According to DFT (r2SCAN), tetragonal Sc₂Zr₂CBi₂ (I4/mmm) has a nearest-neighbour Zr–C distance of 2.26 Å, a nearest-neighbour Sc–C distance of 2.29 Å and a nearest-neighbour Sc–Bi distance of 3.07 Å.

According to r2SCAN+rVV10, triclinic (C₄H₄N₂)(C₆H₂O₂F₄) (P-1) has a nearest-neighbour H–O distance of 1.01 Å, a nearest-neighbour C–H distance of 1.08 Å, a nearest-neighbour C–N distance of 1.33 Å, a nearest-neighbour C–F distance of 1.34 Å and a nearest-neighbour C–O distance of 1.34 Å.

According to DFT (r2SCAN), cubic WCr₄Ga (F-43m) has a first-neighbor distance r(Cr–Cr) of 2.37 Å, a nearest-neighbour Cr–Ga distance of 2.78 Å and a nearest-neighbour W–Cr distance of 2.78 Å.

At the r2SCAN+rVV10 level, monoclinic Tl₂ThTe₃ (C2/m) shows a nearest-neighbour Th–Te distance of 3.12 Å and a nearest-neighbour Tl–Te distance of 3.33 Å.

At the DFT (r2SCAN) level, rhombohedral InBS₂ (R-3m) shows a nearest-neighbour B–S distance of 1.90 Å and a nearest-neighbour In–S distance of 2.96 Å.

At the DFT (r2SCAN) level, triclinic La(SeO₃)F (P-1) shows a nearest-neighbour Se–O distance of 1.67 Å and a nearest-neighbour La–F distance of 2.34 Å.

At the DFT (r2SCAN) level, monoclinic Ca₄MgRu (C2/c) shows a nearest-neighbour Ca–Ru distance of 2.91 Å and a nearest-neighbour Ca–Mg distance of 3.42 Å.

At the r2SCAN+rVV10 level, triclinic SrInSe₂ (P1) shows a nearest-neighbour In–Se distance of 2.60 Å and a nearest-neighbour Sr–Se distance of 2.98 Å.